First-principles data

Crystal & Space group & Functional & Remark & Heat of formation [eV per atom] \\
\hline
CdMn$_{5}$Se & P4/mmm, No. 123 & MACE-MPA-0 (machine-learned potential) & - & 0.28 \\
Al$_{3}$Au$_{2}$Ga$_{3}$Ir$_{2}$ & Pm, No. 6 & PBE & doubtful: it includes the strain energy of another functional's geometry & -0.45 \\